Simulation summary

a-SiO₂ with a surface OH coverage of 4.1 per nm², reaction O-H* + SiH2I2 → O-SiH2I* + HI at a full inhibitor layer of (dimethylamino)trimethylsilane (bound by SiMe3(NMe2) + H* → SiC3H9* + C2H7N; 2.8 per nm²), 1.45 nm² surface unit cell, gas-phase pressure of 10 Pa
functional: transition-state theory on rev-vdW-DF2//r2SCAN+rVV10
remark: not checked against measurements; one patch of a glass that a learned potential made; the slab has a lower form; with estimated vibrations
Arrhenius Ea of the reaction from the adsorbed state at 400 °C: 1.61 eV
lg(k/s⁻¹) for the reaction starting from the adsorbed state, 400 °C: 0.0
common logarithm of the rate coefficient for the reverse process (per second) at 400 °C: -0.1
log10 of the reaction probability per impingement at T = 400 °C: -15.1

amorphous HfO2 with 6.7 OH per nm², reaction O-H* + Hf(NMe2)4 → O-Hf(NMe2)3* + HNMe2 (Hf(NMe2)4 = tetrakis(dimethylamido)hafnium) at a full inhibitor layer of imidazole (bound by imidazole + OH* → C3H3N2* + H2O; 3.3 per nm²), less one molecule per cell,, 1.19 nm² cell, gas at 10 Pa
functional: transition-state theory on optB88-vdW//r2SCAN+rVV10
remark: not checked against measurements; from a constrained structure, not a true saddle; one patch of a glass that a learned potential made; with estimated vibrations
log₁₀ of the net reaction rate per surface site (s⁻¹) at 150 °C, side reactions ignored: 4.1
log₁₀ of the net reaction rate per surface site (s⁻¹) at 250 °C, side reactions ignored: 4.1
log₁₀ of the net reaction rate per surface site (s⁻¹) at 350 °C, side reactions ignored: 4.0